Calculated properties

Calculations on the gas-phase dissociative electron attachment e⁻ + BCpMe2 → BMe2 + Cp⁻ with CCSD(T)//ωB97X-D3(BJ) (remark: not checked against measurements) yield a thermochemical onset at 0 K of 1.90 eV.
Calculations on the band of the antisymmetric Mo-F stretch of F bonded to Mo and Ru (the higher in wavenumber of 2 such; one mode per cell) at the reacting site after the step MoF6 → MoF5* + F* on pristine Ru(0001) slab (cell area 1.0 nm²) with GGA-PBEsol (remark: such values missed their lab check in r2SCAN+rVV10; the product may have lower forms) yield a harmonic vibrational wavenumber ν̃ of 456 cm^-1.
Calculations on the (S_P–V_In) defect complex in indium monophosphide (InP) (charge 0, spin 1, about Cs symmetry, nucleus: P with 3 In at 2.52 to 2.53 Å, 3.99 Å from the atom with the most spin) with r2SCAN on HSE06 geometries (remark: the ground state is unsure) yield an integrated spin magnetization in the atom's Voronoi volume of 0.086 electrons.
With r²SCAN, we obtain for the point defect F_i in ruthenia (RuO2) (space group P4_2/mnm) (other low-energy configuration (not the ground-state site), F next to 2 Ru and 4 O, O host atoms pushed off lattice sites, d = 1.19 Å to nearest ideal O site) (remark: run without spin, though r2SCAN would give the crystal moments) a F LVM energy (lowest of 3 modes, fixed host) of 34 meV, a F LVM energy (middle of 3 modes, fixed host) of 54 meV and a highest F vibrational frequency ħω in the rigid-lattice approximation of 66 meV.
With ωB97M-V/SMD//B3LYP-D4, we obtain for the first intermediate in the NH3-assisted hydrolysis of the Si-N bond of the silicon nitride cluster model Si(NHSiH3)(NH2)2-NHSiH3 in aqueous solution (3 further explicit waters, etchant at 1 mol/L, associative path; at this point: adduct) a Wiberg bond index (WBI) for the Si-N bond to the departing group of 0.73, an IAO atomic charge at the Si centre of 1.69 e, a net atomic charge of the leaving N from IAO population analysis of -1.17 e and a new-bond Si–O Wiberg index of 0.45.
With DD-r2SCAN, we obtain for the (Hf_Si–Hf_Si) defect complex in α-quartz silicon(IV) oxide (lowest-energy configuration for each charge state) (remark: the pair may not be bound; depends on the cell's size; not checked against measurements) a pressure coefficient of the (+1/0) transition level relative to the valence band maximum of 137 meV/GPa and a pressure coefficient of the (+1/0) transition level relative to the conduction band, as depth below the CBM of -8 meV/GPa.
Calculations on Ge substituting for Ga at an undissociated basal screw dislocation in gallium mononitride (GaN) (space group P6_3mc) (Burgers vector 1/3⟨11-20⟩, line along ⟨11-20⟩, core structure: shuffle set, in the middle of a six-membered ring, one defect per 12.7 Å of line) with HSE06 on r2SCAN geometries (remark: the same calculation in r2SCAN missed its lab check in Si) yield a binding energy to the dislocation (positive = attractive) at a Fermi level 0.16 eV above the VBM of 0.09 eV and a binding energy to the dislocation (positive = attractive) at a Fermi level 2.98 eV above the VBM of 0.75 eV.
Calculations on the (F_i–O_i) defect complex in elemental silicon (Si) (total magnetic moment 1 μB for q = 0 and 0 μB for q = -1, metastable configuration at q = -1) with HSE (remark: one charge is never the lowest (negative U); one charge would lose its carrier to a band; such barriers missed their lab check, and real ones can be far lower) yield a classical electron trapping barrier from configuration-coordinate potential energy curves, defect charge 0 before capture of 0.07 eV, a Marcus-theory energy barrier to electron capture, initial charge 0 of 0.07 eV and a ΔEb for h⁺ capture (Marcus), initial charge state -1 of 1.78 eV.
Calculations on gaseous GaI3 (name: gallium triiodide) with G0W0@ωB97X-D3(BJ)//ωB97X-D3(BJ) yield a binding energy of occupied level 1 counted down from the HOMO, degenerate levels counted once of 9.8 eV.
With LAK on r2SCAN geometries, we obtain for Si:Cd (Fd-3m, [Cd] = 7.7×10²⁰ cm⁻³, 1.56% of Si sites) (regularly spaced neutral dopants, constrained to the pristine r2SCAN cell, no SO coupling) (remark: not checked against measurements; its carriers are neither clearly free nor bound; the valence band edge is ill-defined) a change in energy with doping of the lowest level split from the top of the valence band, for minority spin of -0.349 eV, a spectral weight of the lowest minority-spin level formed by the splitting of the top of the valence band of 52 %, an energy of the second-lowest minority-spin VBM-derived level relative to the undoped VBM of 0.618 eV and a minority-spin spectral weight of the second-lowest level of the split valence band edge of 46 %.
Calculations on the point defect Ba_In in IGZO (ZnInGaO4) (space group R3m) (orientationally averaged, ordered configuration, 1×10²⁰ cm⁻³ defects in the -1 charge state, without scattering by free carriers) with r2SCAN + T-matrix and Boltzmann transport (remark: this method missed its lab check on dopants that give free carriers; the defect's scattering is probably a little low; the real, disordered material conducts heat much less well) yield a LTC at room temperature with the defect modelled solely by changes in interatomic force constants of 20.5 W m⁻¹ K⁻¹.
With RPBE//rev-vdW-DF2, we obtain for the dissociation of adsorbed HCOOH into adsorbed HCOO and H on (CH3)3CN-precovered Mo(110) (1.7 (CH3)3CN per nm²) (surface cell area 1.75 nm²) (remark: not checked against measurements) a ΔE_rxn (species adsorbed separately) of -1.24 eV.
With HSE, we obtain for B on Si's site next to a vacancy of O in Si2N2O (space group Cmc21) (in its lowest form at each charge) (remark: the supercell may bias an open shell's anisotropy; not checked against measurements) a defect level E(+1/0) − Ev, hydrostatic strain with ΔV/V₀ = -1.5% of 2.815 eV, a defect level E(+1/0) − Ev, hydrostatic strain with ΔV/V₀ = +1.5% of 2.833 eV, a (+1/0) charge transition level above the VBM at -2% biaxial strain in the (001) plane of 2.865 eV, a (+1/0) charge transition level above the VBM at +2% biaxial strain in the (001) plane of 2.845 eV, an ε(+1/0) − E_VBM under [100] uniaxial stress at -1% strain of 2.857 eV and an ε(+1/0) − E_VBM under [100] uniaxial stress at +1% strain of 2.782 eV.
Calculations on Pt on Mg's site in MgO (space group Fm-3m) (charge 0, spin 1, about Oh symmetry, nucleus: O with 5 Mg at 2.02 to 2.12 Å and 1 Pt at 2.23 Å, 2.23 Å from the atom with the most spin, mean of 6 alike) with PBEsol on HSE06 geometries yield an isotropic part of the ¹⁷O hyperfine tensor of -37.0 MHz, a ¹⁷O dipolar hyperfine coupling T (A∥ = a_iso + 2T) of -9.47 MHz, a quadrupolar coupling constant χ of oxygen-17 of -3.13 MHz and an integrated spin magnetization in the atom's Voronoi volume of 0.114 electrons.
With HISS, we obtain for V_O with added H near the a-Al2O3/a-SiO2 interface (1.7 Å deep in a-SiO2, measured from interface 1) (remark: one site in one model; one charge is only metastable; the same calculation in HSE06 missed its lab check) an ε(+1/0) − E_VBM, a-Al2O3 of 6.88 eV.
With LAK ΔSCF on r2SCAN geometries, we obtain for a Zn atom (neighbours O at 1.93, 2.00 and 2.01 Å; H at 1.59 Å; nearest metal Zn at 2.74 Å; 1.59 Å from the defect) at an O vacancy holding one H (charge -1; as H on metal; the missing O was bonded to 1 Ga and 3 Zn; nearest metals Ga at 1.7 Å, Zn at 1.9 Å, Zn at 2.1 Å, Zn at 2.3 Å and Ga at 3.5 Å) in amorphous Ga-Zn oxide (Ga:Zn = 1:2) (remark: not checked against measurements; a learned potential made the glass; metals trap two of the electrons, and in HSE06 such forms are almost never as stable as charge +1; without the cell's charged background, about 0.2 eV higher per unit of positive charge) a core-electron binding energy shift ΔCEBE of Zn 2p from the Zn mean in the defect-free film of -0.12 eV.